Calculated properties

## GaZnCuTi [Pmmm]
DFT-r2SCAN results
ε$_2$ at 3 eV excluding the intraband (Drude) term: 12
ε$_2$ at 5 eV excluding the intraband (Drude) term: 13

## ordered Pd$_3$Ga$_{0.5}$Al$_{0.5}$ [P4/mmm]
DFT-r2SCAN results
ε$_2$ at 3 eV excluding the intraband (Drude) term: 14
ε$_2$ at 5 eV excluding the intraband (Drude) term: 6.0

## Ga$_3$AgMg [P2$_1$/m]
DFT-r2SCAN results
ε$_2$ at 0.5 eV excluding the intraband (Drude) term: 140
ε$_2$ at 0.75 eV excluding the intraband (Drude) term: 97
ε$_2$ at 1 eV excluding the intraband (Drude) term: 65
ε$_2$ at 1.25 eV excluding the intraband (Drude) term: 48
ε$_2$ at 1.5 eV excluding the intraband (Drude) term: 40
ε$_2$ at 2 eV excluding the intraband (Drude) term: 29

## In$_3$LaSr$_2$ [Cmmm]
DFT-r2SCAN results
ε$_2$ at 0.5 eV excluding the intraband (Drude) term: 66
ε$_2$ at 0.75 eV excluding the intraband (Drude) term: 30
ε$_2$ at 1 eV excluding the intraband (Drude) term: 22
ε$_2$ at 1.25 eV excluding the intraband (Drude) term: 20
ε$_2$ at 1.5 eV excluding the intraband (Drude) term: 24
ε$_2$ at 2 eV excluding the intraband (Drude) term: 20

## BaMgAgZn2 [Imm2]
DFT-r2SCAN results
ε$_2$ at 0.5 eV excluding the intraband (Drude) term: 83
ε$_2$ at 0.75 eV excluding the intraband (Drude) term: 53
ε$_2$ at 1 eV excluding the intraband (Drude) term: 40
ε$_2$ at 1.25 eV excluding the intraband (Drude) term: 28
ε$_2$ at 1.5 eV excluding the intraband (Drude) term: 21
ε$_2$ at 2 eV excluding the intraband (Drude) term: 7.7

## BaCaLa2Rh [P4/mmm]
DFT-r2SCAN results
ε$_2$ at 0.5 eV excluding the intraband (Drude) term: 51
ε$_2$ at 0.75 eV excluding the intraband (Drude) term: 37
ε$_2$ at 1 eV excluding the intraband (Drude) term: 27
ε$_2$ at 1.25 eV excluding the intraband (Drude) term: 21
ε$_2$ at 1.5 eV excluding the intraband (Drude) term: 16
ε$_2$ at 2 eV excluding the intraband (Drude) term: 15

## RhZr$_4$ [Cc]
DFT-r2SCAN results
ε$_2$ at 3 eV excluding the intraband (Drude) term: 15
ε$_2$ at 5 eV excluding the intraband (Drude) term: 9.7

## WTa [Fd$\bar{3}$m]
DFT-r2SCAN results
ε$_2$ at 0.5 eV excluding the intraband (Drude) term: 44
ε$_2$ at 0.75 eV excluding the intraband (Drude) term: 19
ε$_2$ at 1 eV excluding the intraband (Drude) term: 11
ε$_2$ at 1.25 eV excluding the intraband (Drude) term: 15
ε$_2$ at 1.5 eV excluding the intraband (Drude) term: 20
ε$_2$ at 2 eV excluding the intraband (Drude) term: 21

## InMgYGe$_2$ [P3m1]
DFT-r2SCAN results
ε$_2$ at 0.5 eV excluding the intraband (Drude) term: 2.9
ε$_2$ at 0.75 eV excluding the intraband (Drude) term: 6.2
ε$_2$ at 1 eV excluding the intraband (Drude) term: 15
ε$_2$ at 1.25 eV excluding the intraband (Drude) term: 21
ε$_2$ at 1.5 eV excluding the intraband (Drude) term: 23
ε$_2$ at 2 eV excluding the intraband (Drude) term: 22

## GaAg$_5$Y$_6$ [Cmmm]
DFT-r2SCAN results
ε$_2$ at 0.5 eV excluding the intraband (Drude) term: 82
ε$_2$ at 0.75 eV excluding the intraband (Drude) term: 46
ε$_2$ at 1 eV excluding the intraband (Drude) term: 26
ε$_2$ at 1.25 eV excluding the intraband (Drude) term: 15
ε$_2$ at 1.5 eV excluding the intraband (Drude) term: 11
ε$_2$ at 2 eV excluding the intraband (Drude) term: 9.5

## Bi$_2$AgSr$_2$ [C2/m]
r2SCAN+rVV10 results
ε$_2$ at 3 eV excluding the intraband (Drude) term: 13
ε$_2$ at 5 eV excluding the intraband (Drude) term: 5.7

## BaNi2Zn [R-3m]
DFT-r2SCAN results
ε$_2$ at 0.5 eV excluding the intraband (Drude) term: 23
ε$_2$ at 0.75 eV excluding the intraband (Drude) term: 20
ε$_2$ at 1 eV excluding the intraband (Drude) term: 16
ε$_2$ at 1.25 eV excluding the intraband (Drude) term: 15
ε$_2$ at 1.5 eV excluding the intraband (Drude) term: 18
ε$_2$ at 2 eV excluding the intraband (Drude) term: 14

## Bi$_2$Pt$_3$Te$_2$ [C2/m]
DFT-r2SCAN results
ε$_2$ at 3 eV excluding the intraband (Drude) term: 12
ε$_2$ at 5 eV excluding the intraband (Drude) term: 7.6

## TiZrSc$_2$O [P4/mmm]
DFT-r2SCAN results
ε$_2$ at 0.5 eV excluding the intraband (Drude) term: 75
ε$_2$ at 0.75 eV excluding the intraband (Drude) term: 53
ε$_2$ at 1 eV excluding the intraband (Drude) term: 31
ε$_2$ at 1.25 eV excluding the intraband (Drude) term: 25
ε$_2$ at 1.5 eV excluding the intraband (Drude) term: 25
ε$_2$ at 2 eV excluding the intraband (Drude) term: 17

## Au$_2$Ti$_5$Si$_2$ [Cmce]
DFT-r2SCAN results
ε$_2$ at 3 eV excluding the intraband (Drude) term: 11
ε$_2$ at 5 eV excluding the intraband (Drude) term: 9.3

## La2Pt4In3 [Cmce]
DFT-r2SCAN results
ε$_2$ at 3 eV excluding the intraband (Drude) term: 13
ε$_2$ at 5 eV excluding the intraband (Drude) term: 8.4